formula & system & method & remark & unsigned quadrupolar coupling C_Q of the ²H nucleus, average of the 4 sites where its oxygen atom has bonds to 1 In and 1 Zn [MHz] \\
\hline
amorphous oxide of In and Zn in the atomic ratio 5:1 & hydroxyl's H at interstitial H (charge -1; with two electrons trapped on metals) & r2SCAN & such values missed their lab check, which had only other elements; a learned potential made the glass; most sites may ionize in a larger cell; some sites aren't minima in HSE06; most sites include a lasting rearrangement of the glass; most sites are probably less stable than at charge +1 & 0.230 \\